Simulation summary

| Compound | Space group | Method | Remark | Result |
|---|---|---|---|---|
| LiAsF6·H2O | Imma | DFT-r2SCAN | - | largest phonon frequency in the Brillouin zone 3751 cm-1; highest LO phonon frequency at Γ 3751 cm-1; DOS-weighted average phonon frequency ωav 596 cm-1; Debye temperature from the mean lattice vibrational frequency 1144 K; widest phononic band gap 2015 cm-1; E_ZPE 110.9 meV atom⁻¹ |
| CaBi(BO3)2 | R-3 | DFT-r2SCAN | may be too low, without LO-TO splitting | largest phonon frequency in the Brillouin zone 1253 cm-1 |
| VS2 | Fmm2 | r2SCAN+rVV10 | has imaginary modes; may be too low, without LO-TO splitting | largest phonon frequency in the Brillouin zone 447 cm-1 |
| Mn4P6N12S | #217 | DFT-r2SCAN | - | largest phonon frequency in the Brillouin zone 1164 cm-1; DOS-weighted average phonon frequency ωav 540 cm-1; Debye temperature from the mean lattice vibrational frequency 1036 K; widest phononic band gap 48 cm-1; E_ZPE 100.5 meV atom⁻¹; constant-volume specific heat capacity at 298 K 0.572 kJ/(kg K) |
| europium hydride bromide (EuHBr) | #129 | DFT-r2SCAN | - | largest phonon frequency in the Brillouin zone 1013 cm-1; highest LO phonon frequency at Γ 1013 cm-1; DOS-weighted average phonon frequency ωav 349 cm-1; Debye temperature from the mean lattice vibrational frequency 670 K; widest phononic band gap 644 cm-1; E_ZPE 64.9 meV atom⁻¹ |
| BaRhF5 | #19 | DFT-r2SCAN | - | largest phonon frequency in the Brillouin zone 595 cm-1; DOS-weighted average phonon frequency ωav 270 cm-1; Debye temperature from the mean lattice vibrational frequency 517 K; widest phononic band gap 80 cm-1; E_ZPE 50.1 meV atom⁻¹; constant-volume specific heat capacity at 298 K 0.439 kJ/(kg K) |
| Ba2ZnSc(BO3)3 | #2 | DFT-r2SCAN | - | largest phonon frequency in the Brillouin zone 1364 cm-1; highest LO phonon frequency at Γ 1364 cm-1; DOS-weighted average phonon frequency ωav 476 cm-1; Debye temperature from the mean lattice vibrational frequency 913 K; widest phononic band gap 239 cm-1; E_ZPE 88.6 meV atom⁻¹ |
| Ca6ZrS8 | #225 | DFT-r2SCAN | - | largest phonon frequency in the Brillouin zone 352 cm-1; highest LO phonon frequency at Γ 352 cm-1; DOS-weighted average phonon frequency ωav 204 cm-1; Debye temperature from the mean lattice vibrational frequency 392 K; widest phononic band gap 0 cm-1; E_ZPE 38.0 meV atom⁻¹ |
| InSi23 | #223 | DFT-r2SCAN | - | largest phonon frequency in the Brillouin zone 470 cm-1; DOS-weighted average phonon frequency ωav 307 cm-1; Debye temperature from the mean lattice vibrational frequency 590 K; widest phononic band gap 0 cm-1; E_ZPE 57.2 meV atom⁻¹; constant-volume specific heat capacity at 298 K 0.643 kJ/(kg K) |
| CuV3O8 | #8 | DFT-r2SCAN | has imaginary modes; may be too low, without LO-TO splitting | largest phonon frequency in the Brillouin zone 990 cm-1 |
| KZn2(BO3)Br2 | #155 | DFT-r2SCAN | - | largest phonon frequency in the Brillouin zone 1335 cm-1; highest LO phonon frequency at Γ 1318 cm-1; DOS-weighted average phonon frequency ωav 342 cm-1; Debye temperature from the mean lattice vibrational frequency 657 K; widest phononic band gap 287 cm-1; E_ZPE 63.7 meV atom⁻¹ |
| ordered Hf0.25Zr0.75O2 | #1 | DFT-r2SCAN | - | largest phonon frequency in the Brillouin zone 791 cm-1; highest LO phonon frequency at Γ 791 cm-1; DOS-weighted average phonon frequency ωav 372 cm-1; Debye temperature from the mean lattice vibrational frequency 713 K; widest phononic band gap 0 cm-1; E_ZPE 69.1 meV atom⁻¹ |